PBEsol gives an As substitutional on N (next to 1 Hf and 5 Ti) in orthorhombic ordered Hf0.5Ti1.5N (space group Amm2, #38) (1 in 8) a substitution energy of 4.26 eV.
r2SCAN predicts that Zn substituting for Pt in orthorhombic PtSi (space group Pnma) (1 in 16) (remark: doubtful: it includes the strain energy of another functional's geometry) has a substitution energy of 2.37 eV.
r2SCAN+D3(BJ) gives S substituting for Se (site 4 of 6) in HfTaSe3Te (space group Pm) (1 in 12) a substitution energy of -0.51 eV.
PBE+D3 predicts that a S substitutional on N in trigonal As1 In2 N1 (space group P3m1, #156) (1 in 9) (remark: doubtful: it includes the strain energy of another functional's geometry) has a substitution energy of -2.23 eV.
revPBE predicts that a Ge substitutional on P (next to 2 Al and 2 Ga) in monoclinic Al4 As5 Ga4 P3 (space group Pm, #6) (1 in 6) (remark: doubtful: it includes the strain energy of another functional's geometry) has a substitution energy of 1.69 eV.
LDA predicts that a Zn substitutional on Al (next to 4 Al, 5 Ta and 3 Ti) in monoclinic Al2 Ta1 Ti1 (space group C2/m, #12) (1 in 18) has a substitution energy of 0.45 eV.
PET-MAD-S 1.6 (machine-learned potential) predicts that Cl substituting for C in Nb5C2N3 (space group P-6m2) (1 in 8) has a substitution energy of 0.45 eV.
SevenNet-0 (machine-learned potential) gives a Co substitutional on Cu (site 1 of 3) in orthorhombic Ag1 Cu5 Sn2 (space group Amm2, #38) (1 in 20) a substitution energy of 0.36 eV.
PBEsol predicts that a P substitutional on O in trigonal Hf6 O1 (space group P-31c, #163) (1 in 6) has a substitution energy of 4.03 eV.
PBEsol predicts that Cd substituting for In in InAl2P2As (space group Imm2) (1 in 5) has a substitution energy of 0.84 eV.
SevenNet-l3i5 (machine-learned potential) gives an Al substitutional on Zn in rhombohedral Mg1 O6 Sn2 Zn1 (space group R3, #146) (1 in 4) a substitution energy of -2.50 eV.
PET-OMat-S (machine-learned potential) gives Ag substituting for Hg (next to 1 S and 3 Te) in Hg2STe (space group P3m1) (1 in 18) a substitution energy of 0.25 eV.